formula; symmetry; case; functional; result
MgZn3O4; P3m1; +2% biaxial strain in the (0001) plane, other dimensions held; DFT (PBEsol); "energy relative to the unstrained structure 8.681 meV atom⁻¹; average of the two in-plane principal stresses (tension taken as positive) 5.917 GPa"
AlBN2; R3m; -2% biaxial strain in the (0001) plane; SevenNet-l3i5 (machine-learned potential); "energy relative to the unstrained structure 11.88 meV atom⁻¹; average of the two in-plane principal stresses (tension taken as positive) -11.63 GPa"
GeSc2Se2Te2; No. 119; (001) plane strained biaxially by +0.8%; DFT (r2SCAN); "energy relative to the unstrained structure 1.481 meV atom⁻¹; average of the two in-plane principal stresses (tension taken as positive) 1.170 GPa"
Bi2SbSe3; No. 156; +2% (0001) biaxial strain, out-of-plane dimension fixed; PBE+D3(BJ); "energy relative to the unstrained structure 7.714 meV atom⁻¹; average of the two in-plane principal stresses (tension taken as positive) 2.102 GPa"
Mo2SSe3; -; freestanding sheet, +1.6% uniaxial strain along the shortest lattice vector; DFT (PBE); "energy relative to the unstrained structure 2.491 meV atom⁻¹; 2D uniaxial stress σ (positive in tension) 1.613 N/m"
YSi2NbO8; No. 82; (100) plane strained biaxially by +1.5%; SevenNet-0+D3(BJ) (machine-learned potential); "energy relative to the unstrained structure 3.965 meV atom⁻¹; average of the two in-plane principal stresses (tension taken as positive) 4.065 GPa"
h-BN; No. 194; -3% uniaxial deformation along [1-100], cell otherwise fixed; rev-vdW-DF2; "energy relative to the unstrained structure 23.42 meV atom⁻¹; axial stress under uniaxial loading (tensile positive) -28.34 GPa"
Zr2Ti3N5; No. 166; +3% (0001) biaxial strain, out-of-plane dimension fixed; MACE-MPA-0 (machine-learned potential); "energy relative to the unstrained structure 31.70 meV atom⁻¹; average of the two in-plane principal stresses (tension taken as positive) 15.01 GPa"